DFT results

1. LiAsH<sub>2</sub> in #113: r2SCAN+rVV10 atomic volume 14 Å^3/atom
2. LiIrSn<sub>2</sub> in #225, wavelength: 633, thickness: 10: PBEsol, for the best-conducting or the mean polarisation lowest plasmon excitation energy (polarization-averaged or polarized along the best-conducting direction) 15.90 eV
3. RbKTa2O6 in Cm: DFT (r2SCAN) magnetic moment 0.0 μB per atom
4. K<sub>2</sub>RhInH<sub>6</sub> in #160: hybrid DFT (HSE06) calculated electronic band gap 2.3 eV
5. Ti4O5 in I4/m: r2SCAN+rVV10, for the best-conducting or the mean polarisation lowest plasmon excitation energy (polarization-averaged or polarized along the best-conducting direction) 3.64 eV
6. elpasolite Cs<sub>2</sub>KScCl<sub>6</sub> in #225: r2SCAN+rVV10 conduction-band effective mass 3.44 m₀
7. TlAlTe<sub>2</sub> in #140: r2SCAN with spin-orbit coupling VB-edge spin splitting Δ<sub>v</sub> from r2SCAN 0.000 meV, Rashba parameter at the VBM (r2SCAN) 0.00 eV Å, r2SCAN spin splitting at the conduction band minimum 0.000 meV, CBM Rashba splitting parameter calculated with r²SCAN 0.00 eV Å, valley splitting at the valence band maximum (r2SCAN) 0.000 meV
8. Li<sub>8</sub>ZrO<sub>6</sub> in #148: DFT (r2SCAN) conduction-band density of states effective mass 10.69 m₀, lightest principal electron mass 2.32 m₀, effective electron mass m<sub>n</sub>* in the direction of largest mass 10.74 m₀, splitting between the lowest and next conduction bands at the conduction band minimum 0.23 eV, density of states effective mass of holes m<sub>dh</sub> 4.58 m₀, hole effective mass in the lightest direction 1.96 m₀
9. NbP5O15 in C2: DFT (r2SCAN) total (electronic + ionic) dielectric constant 6
10. MgPd2Sn2 in P-3m1, wavelength: 633, thickness: 10: DFT-PBEsol minimum ħω_p over polarizations 4.32 eV, plasma frequency anisotropy ω<sub>p</sub>,mid/ω<sub>p</sub>,max along the principal axes 0.77, reflectivity at 633 nm 57 %, plasmonic figure of merit −ε′/ε″ at 633 nm 0.00, perceptual lightness L* 81, redness (a*) -4
11. Ca<sub>3</sub>BiF<sub>4</sub> in #123: r2SCAN+rVV10, for the best-conducting or the mean polarisation lowest plasmon excitation energy (polarization-averaged or polarized along the best-conducting direction) 2.50 eV
12. CsMgH3 in R-3m: r2SCAN+rVV10 atomic volume 16 Å^3/atom
13. BrCl3 in R-3: r2SCAN+rVV10 formation energy from the elements -0.1 eV atom⁻¹
14. KInBr<sub>2</sub> in #166: the Bethe-Salpeter equation (on r2SCAN's bands) BSE-calculated electron–hole binding energy of the lowest-lying spin-singlet exciton 0.400 eV, first bright exciton energy above S<sub>1</sub> 0.000 meV, splitting between the lowest singlet and the first non-dark singlet 0.000 meV, first bright exciton's total oscillator strength 0.31 per nm³, lowest bright exciton oscillator strength for optimally polarised light 0.9 per nm³
15. CdAsP in #24: r2SCAN+rVV10 calculated electronic band gap 0.8 eV
16. SrAl2As2 in P63/mmc: r2SCAN+rVV10 D<sub>calc</sub> 3.94 g cm⁻³, energy relative to competing phases 47 meV per atom, cohesive energy 3.93 eV atom⁻¹
17. KLiSe in #129: hybrid DFT (HSE06) calculated electronic band gap 3.6 eV
18. RaPtSb in #187: DFT-PBEsol formation energy from the elements -0.8 eV atom⁻¹
19. LiCu<sub>2</sub>Au in #129: DFT (r2SCAN) atomic volume 13 Å^3/atom
20. NaLaGeI<sub>3</sub>Br<sub>3</sub> in #143: r2SCAN with spin-orbit coupling E<sub>g</sub> (r2SCAN+SOC) 2.67 eV
21. Cs<sub>2</sub>Pb<sub>2</sub>Si<sub>3</sub>O<sub>9</sub> in #146: DFT (r2SCAN) atomic volume 20 Å^3/atom
22. Li<sub>3</sub>Cu<sub>2</sub>P<sub>2</sub> in #115: DFT (r2SCAN) D<sub>calc</sub> 3.92 g cm⁻³, energy relative to competing phases 62 meV per atom, cohesive energy 3.27 eV atom⁻¹, total DOS at the Fermi energy 0.27 per eV per atom
23. YAsS in #12: DFT (r2SCAN) D<sub>calc</sub> 5.21 g cm⁻³, cohesive energy 5.11 eV atom⁻¹, total DOS at the Fermi energy 0.005 per eV per atom
24. 2H delafossite copper aluminum dioxide: hybrid DFT (HSE06) calculated electronic band gap 3.5 eV